Calculated properties

According to HSE06 hybrid DFT, monoclinic Cr1 Mg2 O6 Ta1 (P2_1/m) has a high-frequency dielectric constant ε_∞ of 4.32, a RI of 2.08, an optical anisotropy Δn of 0.025, a sub-gap reflectivity R of 0.123 and an electronic polarisability of 12.8 Å³ per formula unit. According to r2SCAN and r2SCAN+rVV10, tetragonal Mg1 Sb2 Sn1 (I-42d) has a high-frequency dielectric constant ε_∞ of 11.9, an ionic part of the relative permittivity of 1.71, a RI of 3.45, an optical anisotropy Δn of 0.114, a sub-gap reflectivity R of 0.303 and an electronic polarisability of 25.7 Å³ per formula unit. According to r2SCAN meta-GGA, tetragonal Be1 Mg1 P4 Si2 (I-4) has a high-frequency dielectric constant ε_∞ of 8.33, an ionic part of the relative permittivity of 1.87, a RI of 2.89, an optical anisotropy Δn of 0.049, a sub-gap reflectivity R of 0.236 and an electronic polarisability of 25.4 Å³ per formula unit. According to HSE06 hybrid DFT, rhombohedral Na3 O3 S1 V1 (R3c) has a high-frequency dielectric constant ε_∞ of 3.05, a RI of 1.75, an optical anisotropy Δn of 0.138, a sub-gap reflectivity R of 0.074 and an electronic polarisability of 12.3 Å³ per formula unit.